With HSE06+D3, we obtain for InGaSeS (space group #160) a net moment of 0.00 μB per atom.

With r2SCAN meta-GGA, we obtain for a (112)-oriented surface of tetrapalladium sulfide (Pd4S) (space group #114) a surface energy of 1.16 J/m².

Calculations on yttrium trifluoride (YF3) (space group #165) with r2SCAN meta-GGA yield a bulk modulus of 137 GPa.

With harmonic phonons in HSE06 (as a correction to r²SCAN's), we obtain for Be3Hf2O7 (space group #113) a lowest optical phonon at Γ (negative if imaginary) by HSE06 of 65 cm⁻¹, a highest phonon at Γ without the LO shift by HSE06 of 1003 cm⁻¹, a lowest phonon among the waves that double the cell (negative if imaginary) by HSE06 of -34 cm⁻¹, a most imaginary phonon (negative, or 0 if there is none) by HSE06 of -34 cm⁻¹ and a highest phonon by HSE06 of 1098 cm⁻¹.

Calculations on CdGa3SiP5 (space group C2221) with r2SCAN meta-GGA yield a net moment of 0.00 μB per atom.

With r2SCAN meta-GGA, we obtain for LiMgAlF6 (space group #150) (temperature: 300) a lattice thermal conductivity in its best direction at 300 K by the Boltzmann equation in r2SCAN of 5.92 W/(m K), a mean lattice thermal conductivity with one isotope of each element at 300 K by the Boltzmann equation in r2SCAN of 5.82 W/(m K), a share of the heat-carrying phonons' scattering that is by four-phonon collisions at 300 K by the Boltzmann equation in r2SCAN of 6.0 %, a free path beyond which half of the heat is carried at 300 K by the Boltzmann equation in r2SCAN of 25.3 nm, a lattice thermal conductivity along a at 300 K by the Boltzmann equation in r2SCAN of 5.72 W/(m K) and a lattice thermal conductivity along b at 300 K by the Boltzmann equation in r2SCAN of 5.72 W/(m K).

With r2SCAN meta-GGA, we obtain for the (0001) surface of Na2LiTaNb2O6 (space group P-6m2) (remark: may be polar) a surface energy of 1.09 J/m².

With r2SCAN meta-GGA, we obtain for YAlF6 (space group R-3) a highest zone-centre line's slope with pressure of -21.75 cm⁻¹ per GPa, a highest zone-centre line's Grüneisen parameter of -0.27, a slope with pressure of the highest Raman-active line of -21.75 cm⁻¹ per GPa, a least Grüneisen parameter of a zone-centre line above 50 cm⁻¹ of -0.74, a bulk modulus under hydrostatic pressure of 8 GPa and a highest vibration at Γ, without the longitudinal shift of 641 cm⁻¹.

Calculations on a (112)-oriented surface of Na5Mn2AlF12 (space group #2) with r2SCAN meta-GGA yield a surface energy of 0.49 J/m².

Calculations on CaAl9Bi2Sb7Te (space group R3m) with r2SCAN meta-GGA yield a shear modulus of 30 GPa and a Young's modulus of 74 GPa.

With r2SCAN meta-GGA, we obtain for Ag2PdO3 (space group #155) (temperature: 300) a lattice thermal conductivity in its best direction at 300 K by the Boltzmann equation in r2SCAN of 2.06 W/(m K), a mean lattice thermal conductivity with one isotope of each element at 300 K by the Boltzmann equation in r2SCAN of 2.08 W/(m K), a share of the heat-carrying phonons' scattering that is by four-phonon collisions at 300 K by the Boltzmann equation in r2SCAN of 17.5 %, a free path beyond which half of the heat is carried at 300 K by the Boltzmann equation in r2SCAN of 6.8 nm, a lattice thermal conductivity along a at 300 K by the Boltzmann equation in r2SCAN of 2.06 W/(m K) and a lattice thermal conductivity along b at 300 K by the Boltzmann equation in r2SCAN of 2.06 W/(m K).

With r²SCAN+rVV10, we obtain for HfRu2Ir2Ga3 (space group #160) a volume of 14.3 Å³ per atom.

With DFT (PBEsol), we obtain for Sm2BeO4 (space group #33) (remark: 4f moments left out) a net moment of 0.00 μB per atom.

With r²SCAN+rVV10, we obtain for Nb6PbTe (space group #129) a volume of 20.0 Å³ per atom.

Calculations on HgAlSbTe (space group #31) with HSE06 with spin-orbit coupling yield a linear coefficient of the conduction edge's spin splitting in HSE06 of 0.18 eV Å, an overall share of the conduction edge's spins on one axis in HSE06 of 100 %, an excess of the least direct gap over the band gap with spin-orbit coupling in HSE06 of 0.00 eV, an overall share of the valence edge's spins on one axis in HSE06 of 99 %, a valley splitting of the valence edge in HSE06 of 0.000 meV and a share of Rashba's pattern in the conduction edge's spins in HSE06 of 44 %.

With r2SCAN meta-GGA, we obtain for a (10-10)-oriented surface of HfZrN2 (space group #194) a surface energy of 2.19 J/m².